NiCu$_3$ (No. 123), neutral O in an interstitial position (O$_\text{i}$), Ni-rich environment, 32 atoms per supercell by r²SCAN+rVV10 => defect formation energy 0.39 eV